r2SCAN meta-GGA run on (0 1 0)-oriented Ga4AlAsSb4 surface [Cm, no. 8], thickness t = 6.4 Å finished: electron affinity (EA) = 4.65 eV
HSE12 run on SrBe2N2 [I4/mcm], (100) surface, 8.4 Å film finished: electron affinity (EA) = 2.31 eV